Computed values

clean Cu(111) compared with amorphous Al$_2$O$_3$ with an OH density of 7.2 nm⁻², initial uptake of isopropoxodimethylaluminium after the inhibitor acetic acid (100 Pa; a layer with a one-molecule gap in each cell wherever it stays), precursor at 10 Pa / transition-state theory on r2SCAN+rVV10 (no better than guessing on published processes) (remark: this method missed its lab check on sticking probabilities; first steps on ideal surfaces, not a film's selectivity; one patch of a glass that a learned potential made; the limits are for a further step that takes 1 s or no time; the slab has a lower form; this approach missed its lab check on selectivity; uptake on Al2O3 may be too low; uptake on Cu(111) may be too low) / lower limit of the common logarithm of the Cu(111)-to-Al$_2$O$_3$ uptake-rate ratio at 150 °C 0.0 / orders of magnitude by which uptake on Cu(111) is faster than on Al$_2$O$_3$ at 150 °C, upper limit 7.1